{"compound": "SnGeO4", "space_group": "Cmmm", "system": "(010) surface, 13.3 Å film", "method": "r²SCAN+rVV10", "ionization potential (IP) [eV]": 7.81}